MnFeF<sub>8</sub> in Imm2 | r²SCAN+U | largest site-resolved magnetic moment 3.21 μB | magnetisation μ<sub>0M</sub> 0.00 T | FM stabilisation energy against the most favourable competing order -12.4 meV per magnetic atom
FeWO4Br in Imm2 | r²SCAN+U+rVV10 | largest site-resolved magnetic moment 3.88 μB | magnetisation μ<sub>0M</sub> 0.00 T | FM stabilisation energy against the most favourable competing order -12 meV per magnetic atom
CuNiTe<sub>2</sub>O<sub>8</sub> in P2<sub>1</sub>/c | DFT (r2SCAN) | largest site-resolved magnetic moment 1.64 μB | magnetisation μ<sub>0M</sub> 0.00 T | FM stabilisation energy against the most favourable competing order -23 meV per magnetic atom
FeClF<sub>2</sub> in Cc | r²SCAN+U | largest site-resolved magnetic moment 3.99 μB | magnetisation μ<sub>0M</sub> 0.00 T | FM stabilisation energy against the most favourable competing order -55 meV per magnetic atom
inverse trirutile Cr<sub>2</sub>MoO<sub>6</sub> | hybrid DFT (HSE06) | largest site-resolved magnetic moment 2.40 μB | magnetisation μ<sub>0M</sub> 0.00 T | FM stabilisation energy against the most favourable competing order -19 meV per magnetic atom
Fe4Rh in R-3m | DFT (r2SCAN) | largest site-resolved magnetic moment 3.02 μB | magnetisation μ<sub>0M</sub> 2.29 T | abs(P(E<sub>F</sub>)) 30 % | FM stabilisation energy against the most favourable competing order 130.2 meV per magnetic atom; vs observed: Fe0.8Rh0.2 (alloy): saturation moment per atom = 2.42 μB
Zn<sub>4</sub>CoO<sub>5</sub> in P3m1 | r²SCAN+U | largest site-resolved magnetic moment 2.46 μB | magnetisation μ<sub>0M</sub> 0.00 T | FM stabilisation energy against the most favourable competing order -45 meV per magnetic atom
MnVO<sub>4</sub> in Cmmm | r²SCAN+U | largest site-resolved magnetic moment 2.75 μB | magnetisation μ<sub>0M</sub> 0.81 T | abs(P(E<sub>F</sub>)) 100 % | FM stabilisation energy against the most favourable competing order 11 meV per magnetic atom